DFT results

Crystal  Case  Functional  Remark  Result
amorphous Si2N2O with 1.7 NH2, 3.4 OH and 3.4 NH per nm²  reaction NH2* + H2O → OH* + NH3 (surface group's replacement), 1.18 nm² supercell  RPBE//r2SCAN+rVV10  not checked against measurements; its edge-sharing tetrahedra may be unusually reactive; one patch of a glass that a learned potential made  activation barrier (from the adsorbed state) 1.25 eV; transition-state energy (relative to the separated reactants) 0.97 eV; reverse barrier (from the adsorbed products) 0.70 eV
gaseous Ni(OH)(dmap)  name: (1-dimethylamino-2-propoxo)(hydroxo)nickel  r2SCAN-D4//ωB97X-D3(BJ)  the singlet is spin-contaminated, so the true gap may differ much  electronic energy of the singlet relative to the triplet 0.55 eV
HCOOH(ads) on Ru(0001) with an initial acetylacetonate coverage of 2.5 per nm²  1.59 nm² cell, acac: acetylacetonate  rev-vdW-DF2  -  shortest bond from adsorbate O to surface Ru 2.03 Å; shortest bond from adsorbate C to surface Ru 2.19 Å; longest O-C bond length within the adsorbate 1.49 Å; C-H bond length within the adsorbate 1.11 Å; O-H bond length within the adsorbate 1.00 Å
isolated W adatom on a monolayer of Ru grown pseudomorphically on W(110)  -  DFT (PBEsol)  the adatom is metastable, as it's lower once it enters or rearranges the surface; the clean slab's structure differs between functionals; the added element's arrangement is assumed  energy change on exchange with a surface atom 0.127 eV